Q: What does vdW-DF-cx give for a 2D form of ZrMo2O8 (zirconium(IV) molybdate) (space group P-3m1) (2 layers thick)?
A: The calculated smallest valence-to-conduction band gap at the same k-point is 3.268 eV.

Task: estimate the PBE+D3 result for a 2D form of ordered In0.5Al0.5S (remark: doubtful).
Answer: CBM depth below vacuum 4.7 eV

Q: What does PBE+D3 give for neutral bismuth on the selenium site (Bi_Se) (6-fold site) in laitakarite (Bi4Se3) (space group R-3m) (28-atom cell, Se-rich growth conditions) (remark: doubtful: it includes the strain energy of another functional's geometry)?
A: The E_f is 1.9 eV.

Task: estimate the DFT-r2SCAN result for the wurtzite aluminium antimonide (11-20) surface (film thickness 8.7 Å).
Answer: CBM depth below vacuum 3.7 eV
Experiment gives AlSb (cubic, F-43m) an electron affinity of 3.6 eV.